DFT results

| crystal | symmetry | case | functional | d$_{NN}$(Sc–As) at q = 0 [angstrom] | scandium displacement from the lattice site in the 0 charge state [angstrom] |
|---|---|---|---|---|---|
| Ga$_{7}$AlAs$_{8}$ | #216 | gallium-site scandium, ordered alloy, 24g site, 4 As neighbours at a mean 2.46 Å | HSE06 | 2.58 | 0.07 |